First-principles data

1. BiSbTe3, atomically thin sheet, +6% in-plane biaxial strain: LDA VBM depth below vacuum 5.6 eV
2. Mo2S3Se, sheet: PBEsol (remark: doubtful) VBM depth below vacuum 5.4 eV
3. SnSSe, atomically thin sheet: HSE03 (remark: doubtful) VBM depth below vacuum 6.7 eV
4. MoWTe4, atomically thin sheet, uniaxially strained by +6% along a shortest lattice vector: PBE VBM depth below vacuum 4.9 eV
5. CuTe2Br, sheet, on the lattice of CuTe2Cl: LAK VBM depth below vacuum 5.1 eV
6. BiAsSe2Te, atomically thin sheet: revPBE VBM depth below vacuum 5.2 eV
7. WSSe, atomically thin sheet, +1% in-plane biaxial strain: PBE (remark: doubtful) VBM depth below vacuum 5.1 eV
8. HgPSeS2, sheet, on the lattice of HgSbSeS2: LAK VBM depth below vacuum 6.4 eV
9. HfTe5, sheet, +1.5% biaxial strain in its plane: PBE (remark: doubtful: the k-points may have missed a band edge, or a crossing of bands) VBM depth below vacuum 4.6 eV
10. CdHgBr4, sheet: HSE06 VBM depth below vacuum 7.9 eV
11. BiSbSe3, atomically thin sheet, +2% uniaxial strain along the shortest lattice vector, other dimensions fixed: PBE VBM depth below vacuum 5.7 eV
12. InBiSb2Te6, atomically thin sheet, +2.4% in-plane biaxial strain: PBEsol (remark: doubtful) VBM depth below vacuum 5.2 eV
13. InGaSe2, sheet: LDA (remark: doubtful) VBM depth below vacuum 6.2 eV
14. ZrPbBr6, atomically thin sheet, -3% in-plane biaxial strain: r²SCAN VBM depth below vacuum 7.2 eV
15. SnHfS4, atomically thin sheet: HSEsol VBM depth below vacuum 7.1 eV
16. In2TeSe, atomically thin sheet, uniaxially strained in-plane by -1%, normal to a shortest lattice vector: r²SCAN (remark: doubtful) VBM depth below vacuum 5.6 eV
17. PbCdO2, atomically thin sheet, +1% in-plane biaxial strain: PBEsol (remark: doubtful) VBM depth below vacuum 4.0 eV
18. Hf2ZrS6, atomically thin sheet: HSE06@PBE VBM depth below vacuum 6.9 eV
19. GeSb2Te4, sheet, +2% uniaxial strain along a shortest lattice vector: HSE06@PBE VBM depth below vacuum 5.2 eV
20. GaBiSnSe4, atomically thin sheet: HSE03 (remark: doubtful) VBM depth below vacuum 5.5 eV
21. BiSbI6, sheet: HSE06 VBM depth below vacuum 6.8 eV
22. MoSSe, atomically thin sheet: HSE03 VBM depth below vacuum 5.9 eV
23. GeSSe, atomically thin sheet, +1.6% in-plane biaxial strain: PBE (remark: doubtful) VBM depth below vacuum 6.0 eV
24. GaSbSTe2, sheet: PBE (remark: doubtful) VBM depth below vacuum 5.8 eV